crystal  space group  system  theory  change in relaxation volume upon pair formation [Å3]  largest shift in position of any host atom [Å]  net Bader charge of zirconium [e]  shortest Zr-Cu interatomic distance [Å]  distance of the zirconium atom from its nominal lattice position [Å]  net Bader charge of nitrogen [e]
cubic Cu  No. 225  Zr-N pair (Zr on Cu's site and interstitial N), 1.99 Å pair in a 108-site cell, 4 host atoms common to both first shells, N–Cu coordination number 5  DFT-r2SCAN  0.9  0.18  1.64  2.60  0.13  -1.34